At the r²SCAN level, a neutral H interstitial defect (H_i) in Mg3Zn8Sn (P3m1) (36-atom cell) shows a greatest distance moved by any host atom of 0.126 Å.